Simulation summary

* Ba2Cd3AgGe4 in C222: PET-MAD-S 1.6 (machine-learned potential) formation energy -0.4 eV/atom
* LiBa2AgSb2 in P-6m2: HSE06 formation energy -1.0 eV/atom
* Zn5STe4 in R3m: HSE06 formation energy -0.6 eV/atom
* ordered Mg₀.₅Cd₀.₅Pd in Fm3̄m, no. 225: optB88-vdW (remark: doubtful: it includes the strain energy of another functional's geometry) formation energy -0.6 eV/atom
* TiNb₃C₂P₂ in P3m1, no. 156: GGA-PBEsol formation energy -1.0 eV/atom
* CaY₂SnO₆ in R3, no. 146: LDA formation energy -3.3 eV/atom
* Fr₃TeSe in P6̄, no. 174: r²SCAN formation energy -1.1 eV/atom
* Sr₂Sc₂O₅ in C2/m, no. 12: HSE06 formation energy -3.3 eV/atom